Calculated properties

Crystal	Symmetry	Functional	Spin splitting at the valence edge in r2SCAN [meV]	Rashba coefficient of the valence edge in r2SCAN [eV Å]	Spin splitting at the conduction edge in r2SCAN [meV]	Rashba coefficient of the conduction edge in r2SCAN [eV Å]	Valley splitting of the valence edge in r2SCAN [meV]
AuCuRb2Cl6	I4/mmm, tetragonal	r2SCAN with spin-orbit coupling	0.000	0.00	0.000	0.00	0.000